the cesium potassium indium antimonide Cs2KInSb2 (No. 72) was studied in r2SCAN+rVV10, where its m_h* along a equals 0.55 m₀, its hole mass parallel to the c-axis equals 2.7 m₀ and its hole mass along the b-axis equals 3.7 m₀.